Ag6SnSb in P-6m2; r2SCAN-L (remark: doubtful); energy of mixing ΔE_mix (reference states: Ag3Sn and Ag3Sb, both in space group P63/mmc): 0.475 meV per atom